DFT results

Task: estimate the harmonic transition-state theory on RPBE//rev-vdW-DF2 result for the reaction CH2OH* → CH2* + OH* on Ru(0001).
Answer: 200 °C forward rate constant, log10(k/s⁻¹) 8.4, 300 °C forward rate constant, log10(k/s⁻¹) 9.3, 400 °C forward rate constant, log10(k/s⁻¹) 10.0 and base-10 logarithm of the per-site reverse rate constant in s⁻¹ at 300 °C and unit coverages 1.4

Q: What does harmonic transition-state theory on r2SCAN+rVV10//rev-vdW-DF2 give for the elementary step CH₃N* + * → CH₃* + N* on Mo(321) (remark: the same calculation in rev-vdW-DF2 missed its lab check on barriers)?
A: The 200 °C forward rate constant, log10(k/s⁻¹) is -3.6, the 300 °C forward rate constant, log10(k/s⁻¹) is -0.8, the 400 °C forward rate constant, log10(k/s⁻¹) is 1.3 and the base-10 logarithm of the per-site reverse rate constant in s⁻¹ at 300 °C and unit coverages is -8.8.

Task: estimate the harmonic transition-state theory on optB88-vdW//rev-vdW-DF2 result for the reaction cyclo[CCH(O)CH2CH2CCHCH2CH]* + O* → cyclo[CCH(O)CH2CH2CCHCHCH]* + OH* on Rh(211) (remark: the same calculation in rev-vdW-DF2 missed its lab check on barriers).
Answer: log10 of the forward rate constant in site⁻¹ s⁻¹ at 200 °C and unit coverages -1.3, log10 of the forward rate constant in site⁻¹ s⁻¹ at 300 °C and unit coverages 1.2, log10 of the forward rate constant in site⁻¹ s⁻¹ at 400 °C and unit coverages 3.0 and base-10 logarithm of the per-site reverse rate constant in s⁻¹ at 300 °C and unit coverages -5.5